DFT results

Compound; Space group; Functional; Theoretical band gap Eg [eV]
KH; P63/mmc; DFT-HSE06; 4.50
Rb2PtTe2; Immm; DFT-HSE06; 1.70